First-principles data

* monoclinic magnesium metasilicate (C2/m), (100) slab, 12.3 Å thick: vdW-DF electron affinity 3.09 eV
* α-silicon nitride, Si-site B (B_Si) (site 2 of 2), site fraction 1/12: DFT (PBEsol) (remark: doubtful) net spin magnetic moment per cell 0.454 μB, highest spin moment of any atom 0.064 μB
* orthorhombic CdCuGe (Ima2), Ge-site As (As_Ge), site fraction 1/8: DFT (PBEsol) substitution energy E_sub -0.02 eV
* RuCo2IrSi8 (Cmmm): PW91 DOS near E_F (about ±0.4 eV) 0.378 states/eV per atom
* trigonal MgCd2S2Se (P3m1), (11-20) slab, 6.3 Å thick: PBEsol+D3 electron affinity 3.71 eV
* Ge2SiC (Cm), (010) surface, 4.7 Å film: DFT (PBEsol) mean NN distance 2.000 Å, vertical distance between the film's topmost and bottommost nuclei 3.937 Å, shortest interatomic distance 1.407 Å
* hexagonal Nb4InC3 (P6_3/mmc): DFT (PBEsol) DOS near E_F (about ±0.4 eV) 0.272 states/eV per atom
* Ba2BiTaO6 (C2/m), (010) surface, 12.1 Å film: DFT (PBEsol) E_surf 0.69 J/m2
* orthorhombic NbHfV2O8 (C222): MACE-MPA-0 (machine-learned potential) Γ-point frequency of the computational cell's topmost phonon branch 757.0 cm⁻¹
* orthorhombic Pb3GeSn2 (Imm2): PBEsol+D3(BJ) DOS near E_F (about ±0.2 eV) 0.185 states/eV per atom
* hexagonal HfWN2 (P-6m2), neutral vacancy on the N sublattice (V_N) (next to 2 Hf and 3 W), calculated in a cell of 32 atoms: DFT (PBE) average displacement of first-nearest-neighbor atoms away from the defect site 0.041 Å, maximum host-atom displacement Δr_max 0.103 Å
* monoclinic GeCSi10 (Cm): GFN1-xTB (tight binding) transverse sound velocity v_t of the polycrystalline aggregate 3.223 km/s, θ_D from the mean sound velocity 396.2 K
* NaC (I41/acd), (110) surface, 4.7 Å film: CHGNet 0.3.0 (machine-learned potential) E_surf 0.32 J/m2
* HfSiC2 (R3m), (11-20) surface, 9.9 Å film: WC electron affinity 2.75 eV
* trigonal ordered Sn0.5Ge0.5S0.5Se1.5 (P3m1), Sn-site Ta (Ta_Sn), (0001)-oriented, in-plane biaxial strain of -1.6%, 1 of 4 sites doped: SevenNet-l3i5+D3(BJ) (machine-learned potential) substitution energy E_sub -1.82 eV
* orthorhombic mercury(II) oxide, O-site Cl (Cl_O), site fraction 1/16: SevenNet-0+D3(BJ) (machine-learned potential) substitution energy E_sub 0.40 eV
* trigonal Mo3TaS6Se2 (P3m1), neutral vacancy on the Mo sublattice (V_Mo) (site 3 of 3), calculated in a cell of 36 atoms: DFT-LDA DOS near E_F (about ±0.4 eV) 0.398 states/eV per atom
* trigonal WSSe (P-3m1), sheet, N = 4 layers: PBE+D3(BJ) valence band maximum below the vacuum level 5.15 eV
* trigonal ThIrGa (P31m), neutral vacancy on the Th sublattice (V_Th), calculated in a cell of 27 atoms: r2SCAN meta-GGA average displacement of first-nearest-neighbor atoms away from the defect site -0.022 Å, maximum host-atom displacement Δr_max 0.146 Å
* hexagonal Ti2OS2 (P-6m2), (11-20) slab, 10.0 Å thick: DFT (PBE) (remark: doubtful: it includes the strain energy of another functional's geometry) E_surf 0.75 J/m2
* monoclinic VSeO4 (P2_1/c), neutral vacancy on the O sublattice (v_O) (next to 1 Se and 2 V), vs. pure elements, 48 atoms/cell: optB88-vdW (remark: doubtful: it includes the strain energy of another functional's geometry) formation energy E_f 2.95 eV
* monoclinic ordered MgSi0.5Ge0.5O3 (Cm): rigid-ion Morse (force field) volume 9.9 Å3/atom
* CrHf2CN2 (P3m1): PET-OMat-S (machine-learned potential) volume 11.0 Å3/atom
* orthorhombic ordered Zr0.5Ti0.5Si (Pmn2_1), (010) slab, 6.7 Å thick: PBE+rVV10L DOS near E_F (about ±0.2 eV) 0.582 states/eV per atom